Computed values

a free-standing (011) slab of polar orthorhombic (Pca21) HfO2 with 8 cation layers (polar axis [001], adsorbed species: OH⁻ (positive face) and H⁺ (negative face), 2 each per 37 Å²) was studied in r2SCAN+rVV10 (remark: not checked against measurements; it may have no barrier to the lower form; sensitive to the arrangement of H; only metastable; the k-mesh can miss a band edge), where its electron affinity (from the bulk band edge, polarization's positive face) equals 1.13 eV and its electron affinity (from the bulk band edge, polarization's negative face) equals 0.42 eV.

Within one-shot HSE06 on r2SCAN+rVV10 orbitals and geometries, a free-standing (110) slab of polar orthorhombic (Pca21) Hf0.5Zr0.5O2 with 5 cation layers (polar c axis, layer-by-layer Hf/Zr ordering, no adsorbates) (remark: not checked against measurements; the k-mesh can miss a band edge) is found to have an electron affinity (from the bulk band edge, face with the higher vacuum level) of 1.35 eV and an electron affinity (from the bulk band edge, face with the lower vacuum level) of 1.08 eV.